DFT results

1. HBr-treated ZnO(10-10) (wurtzite, bare before treatment, 8.9 molecules adsorbed per nm²), A = 1.34 nm² per surface cell: rev-vdW-DF2//r2SCAN+rVV10 (remark: a rebuilt layer, which a real surface needn't reach) ΔV_vac relative to the unmodified surface, referenced to the bulk-like potential in the slab interior 1.19 eV
2. ZrIr in Cmcm: RPBE (remark: not checked against measurements) total Fermi surface area, summed over both spins 17.6 Å⁻², average Fermi velocity 5.90 ×10⁵ m/s, DOS at EF 0.371 states/(eV atom)
3. aqueous cleavage of the Si-O bond of Si(OH)2-O in the ring Si(OH)2O(SiH2O)3 (a cluster model of SiO2) by HF with H3O⁺, microsolvated by 3 additional H2O, c(preassociated etchant) = 1 mol/L, associative path: ωB97M-V/C-PCM//B3LYP-D4 (remark: this method missed its lab check) largest free energy barrier at 25 °C measured from the reactants or any preceding minimum 76.8 kJ mol⁻¹, lg(k/s⁻¹) per bond from Eyring theory at 25 °C and c(preassociated etchant) = 1 mol/L -0.7
4. the gas-phase insertion AlF3 + SiH2 → Al(SiH2F)F2: ωB97M-V//ωB97X-D3(BJ) κ_Eck at 100 °C for the highest-lying TS 1, κ_Eck at 200 °C for the highest-lying TS 1, κ_Eck at 300 °C for the highest-lying TS 1, κ_Eck at 400 °C for the highest-lying TS 1
5. a free-standing (-111) film of 6 cation layers cut from monoclinic (P21/c) HfO2, bare, doped with 2 Sc for Hf and 1 O vacancy per 44 Å² cell, dopants in the outermost cation layer: r2SCAN+rVV10 (remark: this method missed its lab check) segregation energy from the film's middle (negative if favorable) -0.808 eV per Sc
6. AlN(10-10) with all Al on-top sites singly occupied by NH2 and all N on-top sites by H, band of the antisymmetric Mo-O stretch of O bonded to Mo (mixed with the twist of NH2 bonded to Al and Mo; one mode per cell) at the reacting site after the step N-H* + MoO2Cl2 → N-MoO2Cl* + HCl, A_cell = 0.9 nm²: r2SCAN+rVV10 (remark: not checked against measurements; the product may have lower forms) infrared intensity per cell for polarization perpendicular to the surface 6.4 km/mol
7. titanium nitride Ti2N in P42/mnm, Li-on-Ti substitution, chemical potentials bounded by the elemental phases or spontaneous vacancy formation, competing compounds not considered: optB86b-vdW on r2SCAN geometries (remark: not checked against measurements) solution energy of Li under Ti-rich conditions, relative to bulk Li 2.03 eV, solution energy of Li under N-rich conditions, relative to bulk Li -0.15 eV
8. Sc/Nb co-substituted Pca2₁ HfO2 (Sc on 6.25% of cation sites, Nb on 6.25% of cation sites), σ = 0, Hf28Sc2Nb2O64 SQS (one configuration), monodomain, direction 1 = longest axis, direction 3 = +P defined from the fluorite structure: DFT-r2SCAN (remark: not checked against measurements) C44 94 GPa, C55 89 GPa, C66 132 GPa
9. gaseous SnMe3(CH2SiMe3), name: trimethyl(trimethylsilylmethyl)tin: ωB97M-V//ωB97X-D3(BJ) proportion of C 2p character in the vertically ionised molecular orbital 72 %, proportion of Sn 5p character in the vertically ionised molecular orbital 14 %, proportion of H 1s character in the vertically ionised molecular orbital 5 %, proportion of Si 3p character in the vertically ionised molecular orbital 4 %, r.m.s. radius of the orbital that loses an electron on vertical ionisation 2.3 Å
10. polar orthorhombic HfO2 in Pca21, O vacancy, 4-coordinate O site, mean O–Hf bond length 2.18 Å, spin-only moments 0 μB (charge 0) and 1 μB (charge -1): DFT-HSE06 (remark: such values missed their lab check) emission linewidth at 0 K for hole capture by the -1 charge state 0.47 eV
11. Σ67 (337)[1-10] symmetric tilt grain boundary in rock-salt TiC: DFT-r2SCAN minimum C–C separation 1.38 Å, nearest-neighbor C-Ti distance (shortest) 2.00 Å, minimum Ti–Ti separation 2.88 Å
12. zinc blende Ge0.5Si0.5, Fe-on-Ge substitution, ordered cell, 1 × 10²⁰ defects per cm³, each with charge -1 and 1 unpaired spin, no phonon scattering by free carriers, BTE-RTA at 300 K: HSE06 (partly with r2SCAN force constants) + T-matrix and Boltzmann transport (remark: the same calculation in r2SCAN missed its lab check on dopants that give free carriers; leaves out scattering by the defect's spin or reorientation; rough, as its electronic state depends on the k-points; the real, disordered material conducts heat much less well) frequency below which phonons carry 50% of the heat 3.1 THz, phonon mean free path Λ corresponding to a normalized cumulative thermal conductivity of 50% 59 nm
13. N2H4* → NH2NH* + H* on Ir(111) already carrying 3.9 × 10¹⁴ NH/cm², lateral cell area: 1.03 nm²: harmonic transition-state theory on optB88-vdW//rev-vdW-DF2 (remark: the same calculation in rev-vdW-DF2 missed its lab check on clean surfaces' barriers; the layer has a lower arrangement that the search missed; the search may have missed a lower arrangement of the layer; any barrier to entering the layer is left out) log10(sr) at 300 °C, with sr the reactive sticking coefficient without blocking by the layer -0.2
14. cobalt silicide CoSi2 in Fm-3m, Ru impurity, chemical potentials bounded by the elemental phases or spontaneous vacancy formation, competing compounds not considered: optB86b-vdW on r2SCAN geometries (remark: the same calculation in r2SCAN missed its lab check; this route is in doubt) Q (V_Co mechanism, equilibrium, Co-rich, from the most stable site) 5.38 eV, equilibrium activation energy Q for diffusion via Co vacancies in the Si-rich limit, measured from its lowest-energy site 2.79 eV
15. Nb(110) slab with a single Ta-for-Nb substitution at 2.2 Å depth: RPBE on rescaled rev-vdW-DF2 geometries (remark: the same calculation in rev-vdW-DF2 missed its lab check on pure metals) Ta-for-Nb substitution energy vs. solid tantalum and niobium -0.04 eV, E_seg (vs. equivalent site 4.6 Å deep, negative when this site is preferred) -0.02 eV
16. antipolar Pbca Hf0.5Zr0.5O2 (100) slab in vacuum (6 cation layers), cations ordered in alternating Hf and Zr planes, 1 H2O added to each face of the 27 Å² surface cell, Miller indices for a 10.0 × 5.2 × 5.1 Å cell: HSE06 on r2SCAN+rVV10 geometries (remark: not checked against measurements; sensitive to the arrangement of H; the k-mesh can miss a band edge) average bulk-based EA of the two surfaces 2.15 eV
17. the reaction CH3CH2C* → CH3CHC* + H* on Si-terminated IrSi(011) (axes b < a < c): harmonic transition-state theory on r2SCAN+rVV10//rev-vdW-DF2 (remark: the same calculation in rev-vdW-DF2 missed its lab check on barriers) decadic logarithm of the forward rate coefficient in s⁻¹ at 200 °C 5.0, decadic logarithm of the forward rate coefficient in s⁻¹ at 300 °C 6.4, decadic logarithm of the forward rate coefficient in s⁻¹ at 400 °C 7.4, log10(k_rev/s⁻¹) at 300 °C, per site at unit coverages 3.8
18. antipolar Pbca ZrO2 co-doped with 3.12% La and 3.12% Al on the cation sublattice and charge-compensated by 1.56% vacancies on the O sublattice, 0 GPa, Zr30LaAlO63 quasirandom supercell, single configuration: DFT-r2SCAN (remark: not checked against measurements) shortest edge length of the pseudo-cubic unit cell 5.046 Å, intermediate edge length of the pseudocubic cell 5.105 Å, longest pseudocubic lattice parameter 5.262 Å
19. wurtzite Al0.67Sc0.33N with P on 2.08% of the anion sites, stress-free, one quasi-random Al32Sc16PN47 cell: r2SCAN+rVV10 (remark: this method missed its lab check) thickness-mode electromechanical coupling coefficient kt² 19.1 %
20. pristine monoclinic ZrO2(-111), O atom (in OH; bonded to H, and to Zr of the surface; accepting an H bond from O) of reacted H2O (split into OH (on Zr) and H (on O)), coverage = 0.75/nm2: PBEsol ΔSCF on r2SCAN+rVV10 geometries (remark: not checked against measurements; other products may be lower) XPS chemical shift of O 1s vs. O bonded to 2 H in H2O(g) -3.94 eV
21. hydrogenated amorphous silicon carbon nitride (SiCN:H) with 39 at.% H (model composition Si36N22C28H54), reaction Si-N + H2O → Si-OH + H-N of one molecule with one Si-N bond, lowest value found among bonds of this type: r2SCAN on r2SCAN+rVV10 geometries (remark: the same calculation in r2SCAN+rVV10 missed its lab check on reaction energies; the glass is a bond-switching model) reaction energy relative to the gas-phase molecule and the pristine glass (negative = exothermic) -1.59 eV
22. yttrium ruthenium silicide YRu2Si2 in I4/mmm, at the r2SCAN equilibrium geometry: HSE06 + Boltzmann transport with a constant mean free path (remark: the same calculation in r2SCAN missed its lab check) ordinary RH (B ∥ a, B → 0, 295 K) 2.27 ×10⁻¹⁰ m³/C, ordinary weak-field Hall coefficient at 295 K with the field along the c axis (negative for electron-like carriers) 0.512 ×10⁻¹⁰ m³/C, low-field ordinary Hall constant at 295 K, averaged over field directions (positive if hole-like) 1.68 ×10⁻¹⁰ m³/C
23. clean Ru(0001) surface, (tert-butylimido)tris(dimethylamido)tantalum adsorbed, slab cell with a surface area of 1.01 nm²: optB88-vdW//r2SCAN+rVV10 (remark: not checked against measurements; crowded by its periodic images) molecular E_ads, negative for exothermic adsorption -3.32 eV
24. Cu in Fm-3m, Zr_Cu-C_i pair, 108-site supercell, pair separation 4.10 Å, 1 common host neighbor, C coordinated by 6 Cu: DFT-r2SCAN shortest C-Cu interatomic distance 1.88 Å
25. AlMe3 adsorbed on bare Si(111), with adatoms and rest atoms (2×2), molecular adsorbate, areal density 0.65 nm⁻²: r2SCAN+rVV10 (remark: this method missed its lab check; at best metastable, as a reacted form is lower in r2SCAN+rVV10) adsorption energy with respect to half a free trimethylaluminum dimer -0.59 eV
26. gas-phase ion-pair formation e⁻ + AsH2(iPr) → AsH(iPr)⁺ (rearranged) + H⁻ + e⁻: CCSD(T)//ωB97X-D3(BJ) (remark: not checked against measurements) thermochemical threshold at 0 K 10.21 eV
27. gas-phase reaction Si(NMe2)3(OMe) → Si(NMe2)2(OMe) + NMe2: CCSD(T)//PBE0-D3(BJ) (remark: not checked against measurements) bond dissociation enthalpy at 298 K 423.2 kJ mol⁻¹
28. reaction VH(g) → V(g) + H(g): r2SCAN-D4//ωB97X-D3(BJ) (remark: not checked against measurements; a ground state's spin is unsure) D_0 3.06 eV
29. zinc-blende ZnSe in F-43m, vacancy of Se next to interstitial H, charge +1, C2v symmetry, local vibrational mode: the highest of 3, an asymmetric Zn-H-Zn stretch: PBEsol at r2SCAN's lattice (remark: rough, as the stretch pulls hard on its neighbours) harmonic vibrational frequency (64-site supercell, single k-point) 1146 cm⁻¹
30. loss of one O atom from adsorbed MoO2Cl2 to the Mo(110) surface, leaving MoOCl2* and O*, at an oxygen precoverage of 10.7 atoms per nm², lateral cell area: 1.12 nm²: harmonic transition-state theory on r2SCAN+rVV10//rev-vdW-DF2 (remark: the same calculation in rev-vdW-DF2 missed its lab check on clean surfaces' barriers; the layer rearranges into a higher form than its reference, and a lower one may exist; an adsorbed state may be short-lived; it may split as it lands; the layer has a lower arrangement that the search missed; the barrier may be far too high, as the path may not begin at the reactant's lowest pose; may be too fast, as any rise to the separated fragments isn't counted) decadic logarithm of the forward rate coefficient in s⁻¹ at 200 °C 3.1, decadic logarithm of the forward rate coefficient in s⁻¹ at 300 °C 4.8, decadic logarithm of the forward rate coefficient in s⁻¹ at 400 °C 6.0
31. free-standing (11-20) film of 8 cation layers cut from hexagonal (P-3m1) La2O3, clean slab, indexed to a 3.9 × 3.9 × 6.1 Å bulk cell: r2SCAN+rVV10 (remark: not checked against measurements) ⟨d_bond⟩ in cation layer 1 from the surface (both faces averaged) 2.330 Å, ⟨d_bond⟩ in cation layer 2 from the surface (both faces averaged) 2.465 Å, ⟨d_bond⟩ in cation layer 3 from the surface (both faces averaged) 2.455 Å, ⟨d_bond⟩ in cation layer 4 from the surface (both faces averaged) 2.444 Å
32. Σ3 (112)[1-10] symmetric tilt grain boundary in bcc Ta: RPBE (remark: not checked against measurements) W_sep (work of separation) 4.84 J/m2